First-principles data

| Compound | Symmetry | Case | Theory | Density of states within about 0.4 eV of the Fermi energy [states/eV per atom] |
|---|---|---|---|---|
| L11 PdAg | R-3m | neutral Ag-on-Pd antisite, 32-atom cell | SG4 | 0.489 |
| AlZnTi₂ | P4/mmm | neutral Ti-on-Al antisite defect, cell size N_atoms = 32 | r²SCAN | 0.949 |